Calculated properties

Compound	Symmetry	Case	Theory	Remark	Result
gallium(III) nitride (GaN)	-	P substituting for N complexed with interstitial N (P_N–N_i), charge -1, C1 symmetry, atom: the defect's N, with 1 P and 3 Ga as neighbours	r2SCAN	-	largest principal self-force constant with all other atoms frozen 37.2 eV/Å²; middle eigenvalue of the on-site force-constant matrix with all other atoms held fixed 22.0 eV/Å²; on-site force constant along the softest direction (all other atoms fixed) 8.83 eV/Å²
2H-tungsten(IV) selenide	-	O substituting for Se complexed with P substituting for Se (OSe–PSe), 2H polytype, at the measured lattice, charge -1, C3v symmetry, atom: the defect's O, with 3 W as neighbours	r2SCAN	-	largest principal self-force constant with all other atoms frozen 16.6 eV/Å²; middle eigenvalue of the on-site force-constant matrix with all other atoms held fixed 13.0 eV/Å²; on-site force constant along the softest direction (all other atoms fixed) 12.8 eV/Å²
CuAu-I ordered In0.5Ga0.5As	P-4m2, #115	S substituting for As complexed with an In monovacancy (SAs–VIn), In and Ga in alternate (001) planes (the real alloy is mostly random), charge -2, Cs symmetry, atom: the defect's S, with 2 Ga and 1 In as neighbours	r2SCAN	-	largest principal self-force constant with all other atoms frozen 7.73 eV/Å²; middle eigenvalue of the on-site force-constant matrix with all other atoms held fixed 6.89 eV/Å²; on-site force constant along the softest direction (all other atoms fixed) 3.58 eV/Å²
zinc telluride (ZnTe)	-	N substituting for Te complexed with a Te monovacancy (NTe–VTe), charge +1, Cs symmetry, atom: the defect's N, with 4 Zn as neighbours	r2SCAN	the structure may be metastable in r2SCAN; further local modes may be missing	largest principal self-force constant with all other atoms frozen 15.4 eV/Å²; middle eigenvalue of the on-site force-constant matrix with all other atoms held fixed 12.8 eV/Å²; on-site force constant along the softest direction (all other atoms fixed) 10.7 eV/Å²
aluminium nitride (AlN)	-	C substituting for N complexed with Ti substituting for Al (CN–TiAl), charge 0, C3v symmetry, atom: the defect's C, with 1 Ti and 3 Al as neighbours	r2SCAN	-	largest principal self-force constant with all other atoms frozen 25.9 eV/Å²; middle eigenvalue of the on-site force-constant matrix with all other atoms held fixed 21.9 eV/Å²; on-site force constant along the softest direction (all other atoms fixed) 21.8 eV/Å²
cadmium(II) telluride (CdTe)	-	P substituting for Te complexed with P substituting for Te (PTe–PTe), charge +2, C1 symmetry, atom: one of the defect's two P, with 1 P and 3 Cd as neighbours	r2SCAN	-	largest principal self-force constant with all other atoms frozen 11.4 eV/Å²; middle eigenvalue of the on-site force-constant matrix with all other atoms held fixed 10.0 eV/Å²; on-site force constant along the softest direction (all other atoms fixed) 7.58 eV/Å²
ordered Hf0.5Zr0.5O2	Pc, #7	C substituting for O complexed with Si substituting for Hf (CO–SiHf), polar orthorhombic phase, Hf and Zr in alternate (001) planes, charge +2, at a 4-fold site of O, C1 symmetry, atom: the defect's Si, with 4 O and 1 C as neighbours	r2SCAN	-	largest principal self-force constant with all other atoms frozen 37.8 eV/Å²; middle eigenvalue of the on-site force-constant matrix with all other atoms held fixed 32.0 eV/Å²; on-site force constant along the softest direction (all other atoms fixed) 13.7 eV/Å²
cubic Y2O3	Ia-3	N on O's site next to a vacancy of O, charge -1, C1 symmetry, atom: the defect's N, with 4 Y as neighbours	r2SCAN	-	largest principal self-force constant with all other atoms frozen 16.3 eV/Å²; middle eigenvalue of the on-site force-constant matrix with all other atoms held fixed 13.2 eV/Å²; on-site force constant along the softest direction (all other atoms fixed) 9.68 eV/Å²
β-gallia	-	Be substituting for Ga complexed with F substituting for O (BeGa–FO), charge +1, at a 4-fold site of Ga and a 3-fold site of O, C1 symmetry, atom: the defect's F, with 1 Be, 2 Ga and 1 O as neighbours	r2SCAN	a nearby empty level may soften the modes too much	largest principal self-force constant with all other atoms frozen 5.17 eV/Å²; middle eigenvalue of the on-site force-constant matrix with all other atoms held fixed 4.52 eV/Å²; on-site force constant along the softest direction (all other atoms fixed) 4.22 eV/Å²
α-Al2O3	R-3c	P on O's site, charge 0, C2 symmetry, atom: the defect's P, with 4 Al as neighbours	r2SCAN	-	largest principal self-force constant with all other atoms frozen 40.3 eV/Å²; middle eigenvalue of the on-site force-constant matrix with all other atoms held fixed 28.4 eV/Å²; on-site force constant along the softest direction (all other atoms fixed) 9.44 eV/Å²
magnesia (MgO)	-	interstitial O (O_i), charge 0, D3d symmetry, atom: the defect's O, with 1 O and 3 Mg as neighbours	r2SCAN	-	largest principal self-force constant with all other atoms frozen 40.1 eV/Å²; middle eigenvalue of the on-site force-constant matrix with all other atoms held fixed 14.6 eV/Å²; on-site force constant along the softest direction (all other atoms fixed) 14.5 eV/Å²
rhombohedral perovskite lanthanum aluminum oxide	-	N substituting for O complexed with an O monovacancy (NO–VO), charge +3, C1 symmetry, atom: the defect's N, with 1 O, 2 Al and 4 La as neighbours	r2SCAN	-	largest principal self-force constant with all other atoms frozen 21.4 eV/Å²; middle eigenvalue of the on-site force-constant matrix with all other atoms held fixed 12.2 eV/Å²; on-site force constant along the softest direction (all other atoms fixed) 4.45 eV/Å²
gallium(III) phosphide (GaP)	-	N substituting for P complexed with Si substituting for Ga (NP–SiGa), charge 0, C3v symmetry, atom: the defect's N, with 1 Si and 3 Ga as neighbours	r2SCAN	-	largest principal self-force constant with all other atoms frozen 11.9 eV/Å²; middle eigenvalue of the on-site force-constant matrix with all other atoms held fixed 6.79 eV/Å²; on-site force constant along the softest direction (all other atoms fixed) 6.75 eV/Å²
tetragonal strontium titanium oxide	I4/mcm, #140	Al substituting for Ti complexed with the H interstitial (Al_Ti–H_i), charge 0, C1 but nearly Cs symmetry, atom: the defect's H, with 1 O, 1 Ti and 2 Sr as neighbours	r2SCAN	the perfect host has unstable modes in r2SCAN	largest principal self-force constant with all other atoms frozen 45.1 eV/Å²; middle eigenvalue of the on-site force-constant matrix with all other atoms held fixed 3.44 eV/Å²; on-site force constant along the softest direction (all other atoms fixed) 2.29 eV/Å²; EZP(H) − EZP(D) in the harmonic approximation 92 meV
monoclinic zirconium oxide	-	Ta substituting for Zr complexed with the H interstitial (Ta_Zr–H_i), charge -1, C1 symmetry, atom: the defect's H, with 1 Ta, 3 O and 1 Zr as neighbours	r2SCAN	-	largest principal self-force constant with all other atoms frozen 11.0 eV/Å²; middle eigenvalue of the on-site force-constant matrix with all other atoms held fixed 5.71 eV/Å²; on-site force constant along the softest direction (all other atoms fixed) 3.24 eV/Å²; EZP(H) − EZP(D) in the harmonic approximation 70 meV
zinc-blende boron monoarsenide	-	C substituting for As complexed with Si substituting for B (CAs–SiB), charge 0, C3v symmetry, atom: the defect's Si, with 1 C, 3 As and 3 B as neighbours	r2SCAN	-	largest principal self-force constant with all other atoms frozen 21.3 eV/Å²; middle eigenvalue of the on-site force-constant matrix with all other atoms held fixed 17.7 eV/Å²; on-site force constant along the softest direction (all other atoms fixed) 17.7 eV/Å²
zircon-type hafnium orthosilicate	-	P substituting for Si complexed with P substituting for Si (PSi–PSi), charge 0, C1 symmetry, atom: the defect's P with the shorter distance to its nearest O, with 4 O as neighbours	r2SCAN	the structure may be metastable in r2SCAN	largest principal self-force constant with all other atoms frozen 75.3 eV/Å²; middle eigenvalue of the on-site force-constant matrix with all other atoms held fixed 57.2 eV/Å²; on-site force constant along the softest direction (all other atoms fixed) 55.9 eV/Å²
zinc-blende boron nitride	-	C substituting for N complexed with O substituting for N (CN–ON), charge +1, C1 but nearly Cs symmetry, atom: the defect's C, with 4 B as neighbours	r2SCAN	-	largest principal self-force constant with all other atoms frozen 43.5 eV/Å²; middle eigenvalue of the on-site force-constant matrix with all other atoms held fixed 34.4 eV/Å²; on-site force constant along the softest direction (all other atoms fixed) 25.6 eV/Å²
ferroelectric orthorhombic hafnium dioxide	-	interstitial O (O_i), charge 0, at a 3-fold site of O, C1 symmetry, atom: the defect's O, with 1 O and 4 Hf as neighbours	r2SCAN	-	largest principal self-force constant with all other atoms frozen 34.2 eV/Å²; middle eigenvalue of the on-site force-constant matrix with all other atoms held fixed 15.2 eV/Å²; on-site force constant along the softest direction (all other atoms fixed) 5.50 eV/Å²
4H-carborundum	P63mc, #186	S substituting for C (SC), 4H polytype, charge +1, Cs symmetry, atom: the defect's S, with 4 Si as neighbours	r2SCAN	-	largest principal self-force constant with all other atoms frozen 20.1 eV/Å²; middle eigenvalue of the on-site force-constant matrix with all other atoms held fixed 20.0 eV/Å²; on-site force constant along the softest direction (all other atoms fixed) 14.7 eV/Å²
alpha-calcium difluoride	-	Na substituting for Ca complexed with O substituting for F (NaCa–OF), charge +2, Cs symmetry, atom: the defect's O, with 3 F and 1 Na as neighbours	r2SCAN	the structure may be metastable in r2SCAN; the structure changed as it relaxed	largest principal self-force constant with all other atoms frozen 27.1 eV/Å²; middle eigenvalue of the on-site force-constant matrix with all other atoms held fixed 11.4 eV/Å²; on-site force constant along the softest direction (all other atoms fixed) 7.28 eV/Å²
ZrSiO4	I41/amd	La on Zr's site next to interstitial H, charge 0, C1 symmetry, atom: the defect's H, with 1 O as neighbours	r2SCAN	-	largest principal self-force constant with all other atoms frozen 37.2 eV/Å²; middle eigenvalue of the on-site force-constant matrix with all other atoms held fixed 5.34 eV/Å²; on-site force constant along the softest direction (all other atoms fixed) 1.84 eV/Å²; EZP(H) − EZP(D) in the harmonic approximation 90 meV